DFT results

| Crystal | Symmetry | System | Method | Remark | Work function Φ [eV] |
|---|---|---|---|---|---|
| Mg2Rh2Al(100) surface | P4/mbm | 12.6 Å thick layer | r2SCAN | - | 3.6 |
| SrMnPdAs2(100) surface | I-4m2 | 6.2 Å thick layer | HSE06 | doubtful | 3.8 |
| perovskite SmVO3(001) surface | - | 5.4 Å thick layer | PBEsol | - | 3.4 |
| V2ZnN(10-10) surface | P63/mmc | 7.4 Å thick layer | r²SCAN+rVV10 | - | 4.2 |
| GaSe | - | Cl substituting for Se in a sheet, 1 in 18 | LDA | doubtful | 3.8 |
| Mg3Pt7 | - | (100) film, about 14 Å thick ({110} on the underlying cubic axes) | MS1 | - | 4.2 |
| Ti3Co2Al(110) surface | P4/mmm | 8.0 Å thick layer | PBEsol | - | 4.2 |
| Pt5NiGeSi2(100) surface | I-4m2 | 7.8 Å thick layer | PBEsol | - | 5.0 |
| Ca3Zn(010) surface | Pnma | 9.9 Å thick layer | vdW-DF-cx | - | 1.4 |
| BaNiGe(100) surface | P4/nmm | 10.3 Å thick layer | BEEF-vdW | - | 3.0 |
| Nb2W2Mo(110) surface | Fmm2 | 9.1 Å thick layer | r²SCAN+SOC | - | 4.0 |
| Co2PdNi2 | - | (10-11) surface slab, thickness ≈ 9 Å, indices referred to the ordered cell | r2SCAN | - | 4.6 |
| MnBiSe2Br | - | (001) surface slab, ~13 Å thick, outermost Bi replaced by As | r2SCAN | - | 5.1 |
| Sr2PdIn2 | - | (001) surface slab, ≈11-Å-thick layer with the outermost In substituted by Sn, indices in the ordered crystal's lattice basis | r2SCAN | - | 3.2 |
| NbW2Mo3(010) surface | Cmmm | 19.0 Å thick layer | PBEsol | - | 4.0 |
| VFe4AlSi2(11-20) surface | R-3m | 5.9 Å thick layer | WC | - | 4.8 |
| ScPdGa(10-10) surface | P-62m | 12.6 Å thick layer | PBEsol | - | 3.9 |
| CrBr2(001) surface | P42/mnm | 9.4 Å thick layer | PBEsol | - | 4.7 |
| Ba2ZnIn | - | (110) surface slab, ~14 Å thick, outermost Ba replaced by Y | HSE06 | - | 3.5 |
| ScPdAuZn | F-43m | (110) surface, 11.3 Å film | r²SCAN+D3(BJ) | - | 4.0 |
| La3RhAl3Ge2(10-10) surface | P-62m | 18.7 Å thick layer | r2SCAN | - | 2.6 |
| MoRuAl4(010) surface | Cmmm | 4.2 Å thick layer | PBEsol | - | 3.5 |
| Zr2TaSe6 | R-3 | nanosheet, 1L | HISS+SOC | - | 5.0 |
| TaMoN(010) surface | Cm | 4.4 Å thick layer | optB88-vdW | - | 3.9 |